Calculations on HfNb3S8 (space group C2/m) with rVV10 yield a lowest zone-center optical phonon frequency (negative if imaginary) of 77.22 cm^-1.

With r2SCAN meta-GGA, we obtain for Mg₃ZnSe₂Te₂ (space group R3m, no. 160) a lowest zone-center optical phonon frequency (negative if imaginary) of 35.25 cm^-1.

With BEEF-vdW, we obtain for Ta₂CoAl₃ (space group R3̄m, no. 166) a lowest zone-center optical phonon frequency (negative if imaginary) of 110.1 cm^-1.

Calculations on GeS (space group P3m1, no. 156) (biaxially strained by +1% in the (0001) plane) with rev-vdW-DF2 yield a lowest zone-center optical phonon frequency (negative if imaginary) of 223.1 cm^-1.

With HSE06 hybrid DFT, we obtain for Ca₃AgMg₂ (space group P4/mmm, no. 123) a lowest zone-center optical phonon frequency (negative if imaginary) of 63.78 cm^-1.

With DFT (PBEsol), we obtain for MnGe (space group P6/mmm, no. 191) a lowest zone-center optical phonon frequency (negative if imaginary) of 138.7 cm^-1.

Calculations on B2 CoFe (space group Pm-3m) (-3% biaxial strain in the (111) plane) with r2SCAN meta-GGA yield a lowest zone-center optical phonon frequency (negative if imaginary) of 274.9 cm^-1.

With r²SCAN+D3(BJ), we obtain for Sn2S3Te (space group P-3m1) (+0.5% biaxial strain in the (0001) plane) a lowest zone-center optical phonon frequency (negative if imaginary) of 64.26 cm^-1.

Calculations on AgCd₂GaO₄ (space group I4̄2m, no. 121) with DFT (PBEsol) yield a lowest zone-center optical phonon frequency (negative if imaginary) of 50.80 cm^-1.

Calculations on Li₄CuNI₂ (space group Immm, no. 71) with PBEsol+U yield a lowest zone-center optical phonon frequency (negative if imaginary) of 55.63 cm^-1.

With r2SCAN meta-GGA, we obtain for Ca₂CdO₃ (space group Immm, no. 71) a lowest zone-center optical phonon frequency (negative if imaginary) of 122.2 cm^-1, a mean high-frequency relative permittivity of 4.064 and a directionally averaged long-wavelength refractive index of 2.016.

Calculations on TiNb5W2Al4 (space group I4mm) with DFT (PBEsol) yield a lowest zone-center optical phonon frequency (negative if imaginary) of 44.02 cm^-1.